First-principles data

TASK on r²SCAN geometries run on Zn2SnO4 (P4122) with 12.5% W substitution for Zn (3.1×10²¹ cm⁻³), ordered array of neutral impurities, 6 nearest-neighbor O, pure host's r2SCAN lattice, local symmetry 2, spin-orbit coupling neglected (remark: the same calculation in HSE06 missed its lab check) finished: optical effective mass of the electrons = 0.670 m_e, unscreened plasma energy = 2.52 eV